| crystal | symmetry | system | theory | remark | log10 of the solubility in N atoms per host atom (100 °C) | log10 of the solubility in N atoms per host atom (400 °C) | log10 of the solubility in N atoms per host atom (800 °C) |
|---|---|---|---|---|---|---|---|
| hexagonal AlCTi<sub>2</sub> | P6<sub>3</sub>/mmc, No. 194 | interstitial nitrogen atom, under 1 bar each of NH3 and H2, if no compound forms | RPBE on rescaled r2SCAN geometries | not checked against measurements; beyond the dilute limit, so only a formal value | 4.7 | 2.9 | 2.3 |
| cubic AlNi<sub>3</sub> | Pm-3m, No. 221 | interstitial nitrogen atom, under 1 bar of N2, if no compound forms | RPBE on rescaled r2SCAN geometries | not checked against measurements; run without spin, though r2SCAN would give the crystal moments | -7.8 | -6.7 | -6.1 |
| Au | Fm-3m | interstitial N, under 1 bar each of NH3 and H2, if no compound forms | PBEsol on rescaled r2SCAN geometries | the same calculation in r2SCAN missed its lab check on heats of solution | -59.7 | -32.4 | -19.5 |
| cubic Mo<sub>3</sub>Si | Pm-3n, No. 223 | interstitial nitrogen atom, under 1 bar of N2, if no compound forms | RPBE on rescaled r2SCAN geometries | not checked against measurements | -39.1 | -23.4 | -16.0 |